With DFT-PBEsol, we obtain for Al1 Ca2 La2 Si3(001) (space group Imm2) a surface energy per unit area of 0.7 J m-2.
Calculations on B3 Be1 Bi1 O7(010) (space group Pc) with DFT-r2SCAN yield a surface energy per unit area of 1.1 J m-2.
With DFT-r2SCAN, we obtain for the (001) surface of Sr3Mg3Al8 (space group Immm) a surface energy per unit area of 0.8 J m-2.
Calculations on Ge3 Mo2 Si1(001) (space group P4mm) with DFT-r2SCAN yield a surface energy per unit area of 1.5 J m-2.
With DFT-r2SCAN, we obtain for B2 Cd3 O10 Tl2 Zn1(111) (space group Pbam) a surface energy per unit area of 0.8 J m-2.
With DFT-r2SCAN, we obtain for the (001) surface of Ni4Zn3Te (space group P4/nmm) a surface energy per unit area of 0.1 J m-2.
With DFT-r2SCAN, we obtain for Ba1 Cu1 Pt4(21-30) (space group P-6m2) a surface energy per unit area of 1.5 J m-2.
With r2SCAN+rVV10, we obtain for Li2 Se2 Zn1(103) (space group P4$_2$/nmc) a surface energy per unit area of 0.4 J m-2.